At the rev-vdW-DF2 level, Cu(iPr-amd) adsorbed on Al/Cu-terminated θ-CuAl2(101) (iPr-amd: N,N'-diisopropylacetamidinate) (remark: this method missed its lab check on binding energies) shows a harmonic free energy of adsorption at 10 Pa (200 °C) of -2.83 eV, a harmonic free energy of adsorption at 10 Pa (300 °C) of -2.50 eV and a harmonic free energy of adsorption at 10 Pa (400 °C) of -2.18 eV.

At the optB88-vdW//rev-vdW-DF2 level, Al(CH3)2Cp adsorbed on Al/Cu-terminated η2-CuAl(001) (axes b < c < a) (remark: the same calculation in rev-vdW-DF2 missed its lab check on binding energies) shows a harmonic free energy of adsorption at 10 Pa (200 °C) of -0.20 eV, a harmonic free energy of adsorption at 10 Pa (300 °C) of 0.09 eV and a harmonic free energy of adsorption at 10 Pa (400 °C) of 0.38 eV.

According to r²SCAN+rVV10//rev-vdW-DF2, Ni(iPr-dad)2 adsorbed on Al-terminated Ni2Al3(10-11) (iPr-dad: 1,4-diisopropyl-1,4-diazabutadiene) (remark: the same calculation in rev-vdW-DF2 missed its lab check on binding energies) has a harmonic free energy of adsorption at 10 Pa (200 °C) of -1.16 eV, a harmonic free energy of adsorption at 10 Pa (300 °C) of -0.85 eV and a harmonic free energy of adsorption at 10 Pa (400 °C) of -0.54 eV.

At the rev-vdW-DF2 level, CH3CHO adsorbed on Al-terminated NiAl(100) (remark: this method missed its lab check on binding energies) shows a harmonic free energy of adsorption at 10 Pa (200 °C) of -1.09 eV, a harmonic free energy of adsorption at 10 Pa (300 °C) of -0.81 eV and a harmonic free energy of adsorption at 10 Pa (400 °C) of -0.54 eV.

At the optB88-vdW//rev-vdW-DF2 level, the Al(N(CH3)2)F2 adsorbate on the Al-terminated ZrAl3(110) surface (D0₂₃ structure) (remark: the same calculation in rev-vdW-DF2 missed its lab check on binding energies) shows a harmonic free energy of adsorption at 10 Pa (200 °C) of -1.27 eV, a harmonic free energy of adsorption at 10 Pa (300 °C) of -0.98 eV and a harmonic free energy of adsorption at 10 Pa (400 °C) of -0.70 eV.

At the r²SCAN+rVV10//rev-vdW-DF2 level, PtF6 adsorbed on Pt(111) (remark: the same calculation in rev-vdW-DF2 missed its lab check on binding energies) shows a harmonic free energy of adsorption at 10 Pa (200 °C) of -2.70 eV, a harmonic free energy of adsorption at 10 Pa (300 °C) of -2.44 eV and a harmonic free energy of adsorption at 10 Pa (400 °C) of -2.18 eV.